Relaxed structures from a DFT study of an adlayer of SiF on Si/Ti-terminated Ti5Si3(0001)

They can include metastable forms and reference structures, such as a clean host or a free molecule. Learned potentials proposed many of the starting structures, and made any amorphous part.

A slab (F18Si54Ti54, net moment 1.1 μB), relaxed in rev-vdW-DF2 with the first 48 atoms held:
126
Lattice="12.894 0 0 -6.447 11.1665 0 0 0 25" pbc="T T F"
Si 6.447 0.807 6
Si 2.525 1.458 6
Si 10.369 1.458 6
Ti 0 1.858 6
Ti 4.838 2.793 6
Ti 8.056 2.793 6
Si 0 4.529 6
Si 3.922 5.18 6
Si 8.972 5.18 6
Ti 6.447 5.58 6
Ti -1.609 6.515 6
Ti 1.609 6.515 6
Si 6.447 8.251 6
Si -2.525 8.902 6
Si 2.525 8.902 6
Ti 0 9.303 6
Ti -4.838 10.237 6
Ti 4.838 10.237 6
Ti 4.298 0 7.276
Ti 8.596 0 7.276
Ti -2.149 3.722 7.276
Ti 2.149 3.722 7.276
Ti -4.298 7.444 7.276
Ti 4.298 7.444 7.276
Ti 1.609 0.929 8.552
Ti 11.285 0.929 8.552
Ti 6.447 1.864 8.552
Si 3.922 2.264 8.552
Si 8.972 2.264 8.552
Si 0 2.915 8.552
Ti 4.838 4.651 8.552
Ti 8.056 4.651 8.552
Ti 0 5.586 8.552
Si -2.525 5.987 8.552
Si 2.525 5.987 8.552
Si 6.447 6.637 8.552
Ti -1.609 8.373 8.552
Ti 1.609 8.373 8.552
Ti 6.447 9.308 8.552
Si -3.922 9.709 8.552
Si 3.922 9.709 8.552
Si 0 10.36 8.552
Ti 4.298 0 9.829
Ti 8.596 0 9.829
Ti -2.149 3.722 9.829
Ti 2.149 3.722 9.829
Ti -4.298 7.444 9.829
Ti 4.298 7.444 9.829
Ti 0.011 1.807 11.013
Ti 4.859 2.799 10.988
Ti -1.565 6.548 11.021
Si 6.455 8.24 11.046
Ti 0.016 9.275 11.042
Ti -4.837 10.24 11.018
Ti 4.879 10.277 11.029
Si 6.448 0.768 11.086
Si 10.339 1.482 11.137
Ti 8.007 2.823 11.068
Si -0.017 4.511 11.097
Si 3.889 5.188 11.124
Si 9.005 5.204 11.127
Ti 1.605 6.529 11.098
Si -2.536 8.913 11.139
Si 2.553 1.466 11.177
Ti 6.443 5.565 11.168
Si 2.573 8.933 11.158
Ti 2.027 3.749 12.439
Ti 8.616 0.059 12.521
Ti 10.743 3.722 12.479
Ti 4.378 7.426 12.452
Ti 8.573 7.429 12.465
Ti -2.112 11.147 12.482
Si 3.773 2.306 13.273
Si -0.085 2.705 13.413
Si -2.259 6.066 13.447
Si -3.885 9.713 13.446
Si 4.001 9.695 13.431
Ti 6.264 1.909 13.54
Si 8.824 2.384 13.488
Si 2.63 6.025 13.548
Ti 6.511 9.35 13.46
Si 0.046 10.347 13.46
Ti 4.859 4.584 13.573
Ti 1.669 8.388 13.634
Si 6.43 6.674 13.729
Ti -1.546 8.419 13.691
Ti 1.631 0.888 13.772
Ti 11.026 0.957 13.965
Ti 8.358 4.912 13.958
Ti 0.201 5.289 14.062
Si 4.321 0.422 14.922
Si -2.142 3.932 14.911
Si -4.001 7.482 14.875
Si 2.219 10.667 15.022
Si 2.955 4.389 15.355
Si 7.551 2.964 15.495
Si 0.882 3.176 15.488
Si 0.199 7.587 15.546
Si 6.36 10.826 15.531
Si 5.021 2.812 15.593
Si 6.364 5.073 15.566
F 10.798 2.462 15.768
Si 3.11 8.323 15.773
Si 5.424 8.59 15.813
Si 2.721 1.783 16.013
F 8.078 8.241 16.089
Si 9.469 5.499 16.202
Si -2.086 7.641 16.245
F -1.789 10.583 16.164
F 1.135 11.157 16.151
Si -0.875 5.513 16.339
Si 4.164 10.749 16.32
F 3.018 5.257 16.727
F 8.269 2.547 16.874
F 0.241 2.828 16.944
F -5.692 11.008 16.91
F 0.457 8.195 17.044
F 6.235 5.634 17.061
F 5.217 2.904 17.216
F 2.889 7.975 17.336
F 5.884 8.183 17.304
F 2.694 1.569 17.597
F 9.022 5.272 17.72
F -2.388 8.312 17.662
F 10.37 0.106 17.812
F -0.577 5.17 17.873

A slab (F18Si54Ti54, net moment 1.2 μB), relaxed in rev-vdW-DF2 with the first 48 atoms held:
126
Lattice="12.894 0 0 -6.447 11.1665 0 0 0 25" pbc="T T F"
Si 6.447 0.807 6
Si 2.525 1.458 6
Si 10.369 1.458 6
Ti 0 1.858 6
Ti 4.838 2.793 6
Ti 8.056 2.793 6
Si 0 4.529 6
Si 3.922 5.18 6
Si 8.972 5.18 6
Ti 6.447 5.58 6
Ti -1.609 6.515 6
Ti 1.609 6.515 6
Si 6.447 8.251 6
Si -2.525 8.902 6
Si 2.525 8.902 6
Ti 0 9.303 6
Ti -4.838 10.237 6
Ti 4.838 10.237 6
Ti 4.298 0 7.276
Ti 8.596 0 7.276
Ti -2.149 3.722 7.276
Ti 2.149 3.722 7.276
Ti -4.298 7.444 7.276
Ti 4.298 7.444 7.276
Ti 1.609 0.929 8.552
Ti 11.285 0.929 8.552
Ti 6.447 1.864 8.552
Si 3.922 2.264 8.552
Si 8.972 2.264 8.552
Si 0 2.915 8.552
Ti 4.838 4.651 8.552
Ti 8.056 4.651 8.552
Ti 0 5.586 8.552
Si -2.525 5.987 8.552
Si 2.525 5.987 8.552
Si 6.447 6.637 8.552
Ti -1.609 8.373 8.552
Ti 1.609 8.373 8.552
Ti 6.447 9.308 8.552
Si -3.922 9.709 8.552
Si 3.922 9.709 8.552
Si 0 10.36 8.552
Ti 4.298 0 9.829
Ti 8.596 0 9.829
Ti -2.149 3.722 9.829
Ti 2.149 3.722 9.829
Ti -4.298 7.444 9.829
Ti 4.298 7.444 9.829
Ti 4.898 2.817 10.93
Ti 0.009 1.844 11.035
Ti -1.551 6.561 10.98
Ti -4.84 10.261 11.028
Ti 4.909 10.275 11.007
Si 6.453 0.771 11.108
Si 2.574 1.495 11.124
Si 10.354 1.458 11.115
Ti 8.028 2.821 11.107
Si -0.02 4.512 11.114
Si 3.924 5.194 11.096
Si 9.028 5.21 11.148
Ti 6.471 5.553 11.142
Si 6.462 8.235 11.072
Si -2.546 8.921 11.113
Ti 0.012 9.265 11.122
Ti 1.607 6.52 11.174
Si 2.583 8.935 11.188
Ti 10.712 3.652 12.448
Ti 2.078 3.833 12.445
Ti 8.636 0.045 12.534
Ti 4.36 7.414 12.481
Ti 8.573 7.446 12.471
Ti -2.129 11.155 12.502
Si 3.817 2.336 13.156
Si -2.389 6.011 13.316
Si 4.105 9.733 13.425
Ti 1.55 0.875 13.502
Si 0.025 2.891 13.472
Ti 6.548 9.285 13.538
Si -3.874 9.718 13.473
Ti 6.28 1.896 13.573
Si 8.837 2.329 13.579
Ti 4.922 4.568 13.552
Ti -1.583 8.356 13.576
Si 0.015 10.386 13.552
Ti 0.029 5.545 13.708
Si 2.607 6.073 13.675
Si 6.446 6.648 13.688
Ti 11.216 1.019 13.855
Ti 8.32 4.843 13.915
Ti 1.841 8.567 13.953
Si -2.035 3.954 14.86
Si -3.868 7.411 14.891
Si 3.915 0.75 14.998
Si 2.532 10.922 15.014
Si 3.088 4.338 15.319
Si 1.876 2.372 15.477
Si -6.189 10.949 15.483
Si 7.503 3.027 15.641
Si 6.356 5.055 15.608
Si 1.147 6.904 15.622
Si -0.043 9.046 15.601
Si 5.114 2.825 15.663
F 11.03 2.578 15.817
Si 5.607 8.773 16.009
F 8.002 0.429 16.145
Si 9.398 5.374 16.146
F 8.177 8.155 16.088
Si 3.272 8.764 16.067
Si -0.841 5.501 16.212
Si -1.874 7.581 16.23
F -2.424 10.837 16.209
Si 4.521 11.055 16.303
F 3.226 5.18 16.705
F -5.281 10.939 16.831
F 1.119 2.423 16.904
F 8.376 2.759 16.976
F 6.228 5.936 16.95
F -0.01 9.805 17.015
F 1.331 6.733 17.226
F 4.829 2.805 17.269
F 6.089 8.502 17.522
F -0.497 4.728 17.573
F -2.371 8.196 17.626
F 2.817 8.827 17.618
F 10.696 0.511 17.75
F 9.073 5.318 17.707

A slab (F19Si55Ti54, net moment 1.1 μB), relaxed in rev-vdW-DF2 with the first 48 atoms held:
128
Lattice="12.894 0 0 -6.447 11.1665 0 0 0 25" pbc="T T F"
Si 6.447 0.807 6
Si 2.525 1.458 6
Si 10.369 1.458 6
Ti 0 1.858 6
Ti 4.838 2.793 6
Ti 8.056 2.793 6
Si 0 4.529 6
Si 3.922 5.18 6
Si 8.972 5.18 6
Ti 6.447 5.58 6
Ti -1.609 6.515 6
Ti 1.609 6.515 6
Si 6.447 8.251 6
Si -2.525 8.902 6
Si 2.525 8.902 6
Ti 0 9.303 6
Ti -4.838 10.237 6
Ti 4.838 10.237 6
Ti 4.298 0 7.276
Ti 8.596 0 7.276
Ti -2.149 3.722 7.276
Ti 2.149 3.722 7.276
Ti -4.298 7.444 7.276
Ti 4.298 7.444 7.276
Ti 1.609 0.929 8.552
Ti 11.285 0.929 8.552
Ti 6.447 1.864 8.552
Si 3.922 2.264 8.552
Si 8.972 2.264 8.552
Si 0 2.915 8.552
Ti 4.838 4.651 8.552
Ti 8.056 4.651 8.552
Ti 0 5.586 8.552
Si -2.525 5.987 8.552
Si 2.525 5.987 8.552
Si 6.447 6.637 8.552
Ti -1.609 8.373 8.552
Ti 1.609 8.373 8.552
Ti 6.447 9.308 8.552
Si -3.922 9.709 8.552
Si 3.922 9.709 8.552
Si 0 10.36 8.552
Ti 4.298 0 9.829
Ti 8.596 0 9.829
Ti -2.149 3.722 9.829
Ti 2.149 3.722 9.829
Ti -4.298 7.444 9.829
Ti 4.298 7.444 9.829
Ti -0.012 1.85 11.014
Ti 4.833 2.789 11.022
Ti -1.556 6.545 11.007
Ti -4.849 10.231 11.014
Ti 4.918 10.284 11.023
Si 6.438 0.789 11.123
Si 2.537 1.465 11.144
Si 10.343 1.489 11.121
Ti 8.008 2.815 11.073
Si -0.007 4.521 11.131
Si 3.902 5.181 11.125
Si 8.998 5.195 11.062
Ti 6.443 5.529 11.074
Ti 1.608 6.529 11.119
Si 6.462 8.214 11.119
Si -2.535 8.899 11.13
Ti 0.012 9.296 11.117
Si 2.588 8.937 11.189
Ti 2.11 3.74 12.425
Ti 10.687 3.761 12.442
Ti 8.6 7.375 12.44
Ti -2.151 11.124 12.423
Ti 8.629 0.06 12.467
Ti 4.37 7.443 12.469
Si 3.761 2.171 13.415
Si -0.062 2.904 13.352
Si -2.288 6.123 13.41
Si -3.958 9.66 13.352
Si 4.08 9.799 13.39
Ti 1.391 0.802 13.528
Si 8.862 2.344 13.505
Si 2.595 6.036 13.538
Si 6.463 6.502 13.506
Si 0.078 10.393 13.539
Ti 6.309 1.933 13.61
Ti 4.833 4.496 13.608
Ti 0.115 5.559 13.772
Ti -1.575 8.482 13.77
Ti 11.128 1.04 13.918
Ti 8.377 4.837 13.92
Ti 1.844 8.507 13.895
Ti 6.468 9.118 13.925
Si -2.012 4.025 14.849
Si -3.965 7.412 14.847
Si 4.278 7.706 14.914
Si 2.363 11.017 14.913
Si 1.456 2.626 15.25
Si 5.263 0.262 15.327
Si 2.862 4.426 15.325
Si -3.446 11.112 15.253
Si 0.048 0.031 15.566
Si 0.301 7.616 15.58
Si 5.309 3.063 15.672
Si 7.651 3.061 15.651
Si 6.477 5.093 15.652
F 10.952 2.61 15.764
F 7.735 8.181 15.76
F 7.881 0.543 16.103
F 4.411 6.555 16.105
Si 9.489 5.479 16.179
Si 2.691 8.999 16.168
Si -0.848 5.55 16.26
Si -2.064 7.658 16.26
Si 10.673 0.064 16.363
Si 5.39 9.215 16.364
F 0.563 2.817 16.596
F -3.731 10.246 16.6
F 2.473 5.152 16.73
F -0.749 10.732 16.733
F 4.513 2.605 17.019
F 8.507 2.786 16.991
F 6.667 5.974 16.991
F 0.55 0.322 17.099
F 0.486 7.72 17.23
F -0.518 5.003 17.724
F 9.175 5.297 17.735
F -2.37 8.219 17.724
F 10.375 0.767 17.762
F 5.851 8.606 17.763
F 2.612 8.957 17.767

A slab (F19Si55Ti54, net moment 1.1 μB), relaxed in rev-vdW-DF2 with the first 48 atoms held:
128
Lattice="12.894 0 0 -6.447 11.1665 0 0 0 25" pbc="T T F"
Si 6.447 0.807 6
Si 2.525 1.458 6
Si 10.369 1.458 6
Ti 0 1.858 6
Ti 4.838 2.793 6
Ti 8.056 2.793 6
Si 0 4.529 6
Si 3.922 5.18 6
Si 8.972 5.18 6
Ti 6.447 5.58 6
Ti -1.609 6.515 6
Ti 1.609 6.515 6
Si 6.447 8.251 6
Si -2.525 8.902 6
Si 2.525 8.902 6
Ti 0 9.303 6
Ti -4.838 10.237 6
Ti 4.838 10.237 6
Ti 4.298 0 7.276
Ti 8.596 0 7.276
Ti -2.149 3.722 7.276
Ti 2.149 3.722 7.276
Ti -4.298 7.444 7.276
Ti 4.298 7.444 7.276
Ti 1.609 0.929 8.552
Ti 11.285 0.929 8.552
Ti 6.447 1.864 8.552
Si 3.922 2.264 8.552
Si 8.972 2.264 8.552
Si 0 2.915 8.552
Ti 4.838 4.651 8.552
Ti 8.056 4.651 8.552
Ti 0 5.586 8.552
Si -2.525 5.987 8.552
Si 2.525 5.987 8.552
Si 6.447 6.637 8.552
Ti -1.609 8.373 8.552
Ti 1.609 8.373 8.552
Ti 6.447 9.308 8.552
Si -3.922 9.709 8.552
Si 3.922 9.709 8.552
Si 0 10.36 8.552
Ti 4.298 0 9.829
Ti 8.596 0 9.829
Ti -2.149 3.722 9.829
Ti 2.149 3.722 9.829
Ti -4.298 7.444 9.829
Ti 4.298 7.444 9.829
Ti -0.012 1.85 11.015
Ti 4.833 2.789 11.022
Ti -1.556 6.545 11.007
Ti -4.85 10.231 11.014
Ti 4.917 10.284 11.023
Si 6.438 0.789 11.122
Si 2.537 1.464 11.143
Si 10.343 1.489 11.121
Ti 8.009 2.815 11.074
Si -0.007 4.521 11.131
Si 3.902 5.181 11.124
Si 8.999 5.195 11.062
Ti 6.443 5.529 11.074
Ti 1.609 6.529 11.119
Si 6.462 8.214 11.119
Si -2.535 8.899 11.13
Ti 0.013 9.296 11.118
Si 2.588 8.937 11.19
Ti 2.11 3.74 12.424
Ti 10.687 3.761 12.441
Ti 8.6 7.375 12.439
Ti -2.151 11.125 12.422
Ti 8.629 0.06 12.468
Ti 4.371 7.443 12.469
Si 3.762 2.171 13.415
Si -0.061 2.905 13.353
Si -2.288 6.122 13.409
Si -3.957 9.66 13.351
Si 4.081 9.799 13.39
Ti 1.392 0.802 13.528
Si 8.863 2.343 13.505
Si 2.595 6.035 13.538
Si 6.463 6.501 13.505
Si 0.077 10.392 13.541
Ti 6.309 1.932 13.61
Ti 4.833 4.496 13.608
Ti 0.115 5.559 13.771
Ti -1.576 8.482 13.77
Ti 11.128 1.04 13.92
Ti 8.377 4.836 13.92
Ti 1.845 8.507 13.895
Ti 6.469 9.119 13.925
Si -2.011 4.025 14.848
Si -3.965 7.411 14.846
Si 4.279 7.705 14.914
Si 2.364 11.016 14.914
Si 5.262 0.263 15.328
Si 1.457 2.626 15.251
Si 2.863 4.426 15.326
Si -3.447 11.112 15.253
Si 0.049 0.031 15.568
Si 0.3 7.62 15.579
Si 5.309 3.063 15.672
Si 7.651 3.061 15.652
Si 6.478 5.093 15.653
F 10.954 2.609 15.763
F 7.734 8.181 15.758
F 7.88 0.541 16.104
F 4.413 6.554 16.105
Si 9.49 5.479 16.178
Si 2.693 8.997 16.169
Si -0.847 5.551 16.259
Si -2.065 7.658 16.259
Si 10.674 0.063 16.364
Si 5.393 9.215 16.364
F 0.566 2.815 16.599
F -3.732 10.247 16.601
F 2.475 5.151 16.732
F -0.75 10.734 16.735
F 4.512 2.605 17.017
F 8.508 2.786 16.991
F 6.668 5.973 16.992
F 0.55 0.321 17.101
F 0.479 7.731 17.229
F -0.514 5.006 17.723
F 9.177 5.298 17.734
F -2.372 8.219 17.722
F 10.376 0.766 17.764
F 5.855 8.605 17.763
F 2.618 8.949 17.768

A slab (F19Si55Ti54, net moment 1.1 μB), relaxed in rev-vdW-DF2 with the first 48 atoms held:
128
Lattice="12.894 0 0 -6.447 11.1665 0 0 0 25" pbc="T T F"
Si 6.447 0.807 6
Si 2.525 1.458 6
Si 10.369 1.458 6
Ti 0 1.858 6
Ti 4.838 2.793 6
Ti 8.056 2.793 6
Si 0 4.529 6
Si 3.922 5.18 6
Si 8.972 5.18 6
Ti 6.447 5.58 6
Ti -1.609 6.515 6
Ti 1.609 6.515 6
Si 6.447 8.251 6
Si -2.525 8.902 6
Si 2.525 8.902 6
Ti 0 9.303 6
Ti -4.838 10.237 6
Ti 4.838 10.237 6
Ti 4.298 0 7.276
Ti 8.596 0 7.276
Ti -2.149 3.722 7.276
Ti 2.149 3.722 7.276
Ti -4.298 7.444 7.276
Ti 4.298 7.444 7.276
Ti 1.609 0.929 8.552
Ti 11.285 0.929 8.552
Ti 6.447 1.864 8.552
Si 3.922 2.264 8.552
Si 8.972 2.264 8.552
Si 0 2.915 8.552
Ti 4.838 4.651 8.552
Ti 8.056 4.651 8.552
Ti 0 5.586 8.552
Si -2.525 5.987 8.552
Si 2.525 5.987 8.552
Si 6.447 6.637 8.552
Ti -1.609 8.373 8.552
Ti 1.609 8.373 8.552
Ti 6.447 9.308 8.552
Si -3.922 9.709 8.552
Si 3.922 9.709 8.552
Si 0 10.36 8.552
Ti 4.298 0 9.829
Ti 8.596 0 9.829
Ti -2.149 3.722 9.829
Ti 2.149 3.722 9.829
Ti -4.298 7.444 9.829
Ti 4.298 7.444 9.829
Ti 4.922 2.841 10.937
Ti 0.023 1.833 11.03
Ti -1.559 6.544 10.993
Ti -4.846 10.269 11.03
Ti 4.916 10.282 10.995
Si 6.458 0.78 11.087
Si 2.591 1.495 11.103
Si 10.361 1.466 11.112
Ti 8.042 2.814 11.107
Si -0.007 4.498 11.11
Si 3.904 5.203 11.087
Ti 6.458 5.557 11.104
Ti 1.582 6.539 11.124
Si 6.451 8.24 11.111
Si -2.554 8.911 11.11
Ti 0.007 9.267 11.125
Si 9.019 5.207 11.161
Si 2.585 8.936 11.158
Ti 8.597 0.034 12.498
Ti 10.724 3.675 12.476
Ti 2.136 3.79 12.464
Ti 4.331 7.427 12.499
Ti 8.545 7.45 12.473
Ti -2.095 11.123 12.464
Si 3.934 2.273 13.187
Si -2.454 6.027 13.32
Si 0.038 2.923 13.418
Si -3.895 9.739 13.418
Si 4.143 9.835 13.38
Ti 1.645 0.951 13.496
Ti 6.338 1.86 13.578
Si 8.89 2.308 13.572
Ti 4.783 4.56 13.573
Ti -0.015 5.624 13.576
Si 2.526 6.019 13.59
Si 6.447 6.543 13.57
Ti -1.584 8.34 13.578
Si 0.03 10.343 13.591
Ti 11.292 1.052 13.786
Ti 6.56 9.253 13.79
Ti 8.271 4.774 13.967
Ti 1.946 8.566 14.007
Si -1.983 4.015 14.889
Si -3.962 7.442 14.886
Si 4.422 7.743 14.917
Si 2.473 11.123 14.917
Si 3.942 0.545 14.985
Si 2.44 3.139 14.988
Si 0.22 0.126 15.508
Si 6.353 5.034 15.65
Si 1.229 6.747 15.604
Si 0.009 8.857 15.604
Si 7.545 2.979 15.651
F 11.094 2.767 15.984
F 7.936 8.226 15.976
F 7.946 0.477 16.149
F 1.323 3.534 16.131
F 4.39 6.64 16.149
F -2.716 10.55 16.132
Si 9.362 5.407 16.151
Si -0.835 5.636 16.2
Si -1.988 7.628 16.199
Si 3.083 9.223 16.237
Si 10.858 0.227 16.308
Si 5.488 1.851 16.283
Si 4.344 3.821 16.281
Si 5.622 9.29 16.308
F 1.002 0.574 16.864
F 8.442 2.786 16.992
F 6.634 5.909 16.99
F 1.955 6.327 16.983
F 0.013 9.687 16.988
F -0.544 4.939 17.617
F -2.449 8.232 17.615
F 5.815 1.124 17.676
F 3.883 4.468 17.675
F 9.198 5.311 17.735
F 10.575 0.818 17.764
F 5.998 8.75 17.763
F 2.674 8.986 17.763

A slab (F19Si55Ti54, net moment 1.1 μB), relaxed in rev-vdW-DF2 with the first 48 atoms held:
128
Lattice="12.894 0 0 -6.447 11.1665 0 0 0 25" pbc="T T F"
Si 6.447 0.807 6
Si 2.525 1.458 6
Si 10.369 1.458 6
Ti 0 1.858 6
Ti 4.838 2.793 6
Ti 8.056 2.793 6
Si 0 4.529 6
Si 3.922 5.18 6
Si 8.972 5.18 6
Ti 6.447 5.58 6
Ti -1.609 6.515 6
Ti 1.609 6.515 6
Si 6.447 8.251 6
Si -2.525 8.902 6
Si 2.525 8.902 6
Ti 0 9.303 6
Ti -4.838 10.237 6
Ti 4.838 10.237 6
Ti 4.298 0 7.276
Ti 8.596 0 7.276
Ti -2.149 3.722 7.276
Ti 2.149 3.722 7.276
Ti -4.298 7.444 7.276
Ti 4.298 7.444 7.276
Ti 1.609 0.929 8.552
Ti 11.285 0.929 8.552
Ti 6.447 1.864 8.552
Si 3.922 2.264 8.552
Si 8.972 2.264 8.552
Si 0 2.915 8.552
Ti 4.838 4.651 8.552
Ti 8.056 4.651 8.552
Ti 0 5.586 8.552
Si -2.525 5.987 8.552
Si 2.525 5.987 8.552
Si 6.447 6.637 8.552
Ti -1.609 8.373 8.552
Ti 1.609 8.373 8.552
Ti 6.447 9.308 8.552
Si -3.922 9.709 8.552
Si 3.922 9.709 8.552
Si 0 10.36 8.552
Ti 4.298 0 9.829
Ti 8.596 0 9.829
Ti -2.149 3.722 9.829
Ti 2.149 3.722 9.829
Ti -4.298 7.444 9.829
Ti 4.298 7.444 9.829
Ti -0.007 1.867 11.03
Ti 4.847 2.78 11.034
Ti -1.55 6.564 10.993
Ti -4.866 10.236 11.001
Ti 4.926 10.289 11.018
Si 6.455 0.781 11.062
Si 2.547 1.468 11.113
Si 10.348 1.48 11.121
Ti 8.034 2.823 11.075
Si -0.004 4.53 11.118
Si 3.923 5.179 11.095
Si 9.024 5.214 11.114
Ti 6.464 5.525 11.111
Si 6.44 8.211 11.117
Si -2.554 8.917 11.102
Ti 0.008 9.27 11.113
Ti 1.624 6.518 11.192
Si 2.586 8.933 11.166
Ti 10.718 3.737 12.447
Ti 2.138 3.766 12.409
Ti 8.606 0.04 12.48
Ti 4.314 7.422 12.502
Ti 8.56 7.417 12.46
Ti -2.117 11.136 12.453
Si -2.374 6.096 13.343
Si -3.981 9.697 13.338
Ti 6.395 2.035 13.432
Si 3.819 2.224 13.405
Si -0.017 2.962 13.369
Si 4.095 9.818 13.397
Ti 1.396 0.858 13.45
Si 8.93 2.328 13.503
Si 0.031 10.425 13.532
Ti 4.817 4.545 13.607
Si 6.449 6.537 13.563
Ti -1.637 8.462 13.614
Ti 0.03 5.552 13.705
Si 2.57 6.002 13.704
Ti 11.241 1.03 13.76
Ti 6.468 9.164 13.793
Ti 8.351 4.808 13.908
Ti 1.883 8.589 14.017
Si 3.355 0.21 14.79
Si -2.015 4.059 14.862
Si -3.942 7.467 14.87
Si 4.342 7.712 14.93
Si 2.436 11.158 14.909
Si 1.461 2.607 15.264
Si 3.006 4.303 15.436
Si -6.215 11.152 15.515
Si 5.355 3.039 15.588
Si 7.646 3 15.641
Si 6.489 5.082 15.635
Si 1.131 6.892 15.639
Si -0.048 9.07 15.586
F 11.005 2.756 15.896
F 7.943 8.271 15.936
F 7.838 0.612 16.046
Si 9.382 5.465 16.139
Si -0.883 5.643 16.232
F 4.346 6.627 16.177
Si -1.964 7.697 16.2
Si 3.016 9.263 16.237
Si 10.852 0.228 16.294
Si 5.517 9.236 16.31
F -2.595 10.989 16.259
F 0.636 2.667 16.662
F 4.581 2.317 16.814
F 1.031 0.061 16.94
F 8.491 2.794 17.002
F 3.073 4.619 17.02
F 6.613 5.944 16.994
F -0.08 9.893 16.972
F 1.636 6.72 17.166
F -2.478 8.343 17.58
F 10.579 0.842 17.743
F -0.566 4.971 17.653
F 9.163 5.345 17.716
F 5.928 8.697 17.754
F 2.589 9.139 17.772

A slab (F21Si57Ti54, net moment 1.1 μB), relaxed in rev-vdW-DF2 with the first 48 atoms held:
132
Lattice="12.894 0 0 -6.447 11.1665 0 0 0 25" pbc="T T F"
Si 6.447 0.807 6
Si 2.525 1.458 6
Si 10.369 1.458 6
Ti 0 1.858 6
Ti 4.838 2.793 6
Ti 8.056 2.793 6
Si 0 4.529 6
Si 3.922 5.18 6
Si 8.972 5.18 6
Ti 6.447 5.58 6
Ti -1.609 6.515 6
Ti 1.609 6.515 6
Si 6.447 8.251 6
Si -2.525 8.902 6
Si 2.525 8.902 6
Ti 0 9.303 6
Ti -4.838 10.237 6
Ti 4.838 10.237 6
Ti 4.298 0 7.276
Ti 8.596 0 7.276
Ti -2.149 3.722 7.276
Ti 2.149 3.722 7.276
Ti -4.298 7.444 7.276
Ti 4.298 7.444 7.276
Ti 1.609 0.929 8.552
Ti 11.285 0.929 8.552
Ti 6.447 1.864 8.552
Si 3.922 2.264 8.552
Si 8.972 2.264 8.552
Si 0 2.915 8.552
Ti 4.838 4.651 8.552
Ti 8.056 4.651 8.552
Ti 0 5.586 8.552
Si -2.525 5.987 8.552
Si 2.525 5.987 8.552
Si 6.447 6.637 8.552
Ti -1.609 8.373 8.552
Ti 1.609 8.373 8.552
Ti 6.447 9.308 8.552
Si -3.922 9.709 8.552
Si 3.922 9.709 8.552
Si 0 10.36 8.552
Ti 4.298 0 9.829
Ti 8.596 0 9.829
Ti -2.149 3.722 9.829
Ti 2.149 3.722 9.829
Ti -4.298 7.444 9.829
Ti 4.298 7.444 9.829
Ti 0.018 1.791 10.954
Ti 4.879 2.788 11.024
Ti 6.465 5.513 10.954
Ti -1.568 6.51 11.024
Ti 0.018 9.236 10.954
Ti 4.879 10.233 11.024
Si 6.449 0.749 11.138
Si 2.558 1.483 11.14
Si 10.371 1.466 11.123
Ti 8.034 2.795 11.147
Si 0.002 4.471 11.138
Si 3.924 5.188 11.124
Si 9.005 5.205 11.14
Ti 1.587 6.517 11.147
Si 6.449 8.194 11.138
Si -2.523 8.91 11.124
Si 2.558 8.927 11.14
Ti -4.859 10.239 11.147
Ti 4.238 0.02 12.492
Ti 8.634 0.057 12.488
Ti 10.685 3.743 12.493
Ti 2.187 3.779 12.488
Ti -4.26 7.501 12.488
Ti 4.238 7.465 12.493
Si -0.06 2.899 13.2
Si 6.387 6.622 13.2
Si -0.06 10.344 13.2
Si 3.964 2.301 13.424
Si -2.483 6.023 13.423
Si 3.964 9.745 13.423
Ti 11.39 0.891 13.74
Ti 6.482 1.737 13.675
Si 9.039 2.264 13.702
Ti 4.944 4.613 13.74
Ti 0.035 5.459 13.675
Si 2.592 5.987 13.702
Ti -1.504 8.336 13.74
Ti 6.482 9.181 13.675
Si -3.856 9.709 13.702
Ti 1.685 1.119 13.822
Ti 8.132 4.841 13.822
Ti 1.685 8.564 13.821
Si 1.588 3.603 14.92
Si 8.036 7.326 14.92
Si 1.589 11.048 14.92
Si 7.407 3.153 15.475
Si 0.96 6.875 15.475
Si -5.487 10.597 15.475
Si 0.119 1.852 15.709
Si 10.628 2.421 15.72
Si 4.806 2.935 15.72
Si 6.566 5.574 15.709
Si 4.181 6.143 15.72
Si -1.642 6.658 15.72
Si 0.119 9.296 15.709
Si -2.266 9.865 15.72
Si 4.805 10.38 15.72
Si 5.796 0.563 15.838
Si -0.651 4.285 15.838
Si 5.796 8.007 15.838
Si 3.278 1.089 15.899
Si 9.725 4.811 15.898
Si 3.278 8.533 15.898
F 8.809 0.214 16.326
F 2.362 3.936 16.326
F -4.085 7.658 16.326
F 7.749 2.792 16.995
F 1.302 6.514 16.995
F -5.145 10.236 16.995
F 0.274 1.635 17.297
F 10.348 2.079 17.264
F 5.046 3.289 17.277
F 6.721 5.357 17.297
F 3.901 5.801 17.264
F -1.401 7.011 17.277
F 0.274 9.079 17.297
F -2.545 9.524 17.264
F 5.046 10.733 17.277
F 6.072 0.714 17.417
F -0.375 4.436 17.417
F 6.072 8.158 17.417
F 2.924 1.131 17.466
F 9.371 4.853 17.466
F 2.924 8.575 17.466
